Calculated properties

When hexagonal palladium monotelluride (10-10) deposited on bct protactinium (110) is calculated with r2SCAN+rVV10, the work of separation is 1.92 J/m², the shortest distance across is 2.75 Å and the contact potential is 1.29 eV.
When the indium (101)–Nb-ended niobium diboride (0001) (aluminium diboride type) interface is calculated with r2SCAN+rVV10, the work of separation is 3.31 J/m², the work of adhesion (at most twice the metal's surface energy) is 1.03 J/m², the contact angle is 0 degrees and the spacing is 2.39 Å.
When chalcopyrite magnesium germanium arsenide (001) deposited on trigonal titanium disulfide (0001) is calculated with r2SCAN+rVV10, the work of separation is 0.80 J/m², the shortest distance across is 2.30 Å and the interface dipole is -2.15 eV.
We ran r2SCAN+rVV10 on tetragonal Zr2Ni (110) deposited on cubic praseodymium hexaboride (111) and found that its work of separation is 3.16 J/m², its shortest distance across is 2.49 Å and its contact potential is -0.60 eV.
When hexagonal barium nickelate (10-10) deposited on orthorhombic Li2PdO2 (001) is calculated with r2SCAN+rVV10, the work of separation is 1.20 J/m², the shortest distance across is 1.96 Å and the interface dipole is -1.33 eV.
We ran r2SCAN+rVV10 on I4/mcm CuAl2(110) on Pm-3m FeRh(111) and found that its work of separation is 4.54 J/m², its shortest distance across is 2.36 Å and its contact potential is -0.12 eV.
When hexagonal molybdenum disulfide (0001) deposited on λ-NdBO3 (011) is calculated with r2SCAN+rVV10, the work of separation is 0.44 J/m², the shortest distance across is 3.15 Å and the interface dipole is 0.29 eV.
When Fd-3m TiW(100) [bcc (100)] on I4/mmm Sr4As2O(001) is calculated with r2SCAN+rVV10 (remark: this method failed a lab check: work of separation), the work of separation is 1.16 J/m².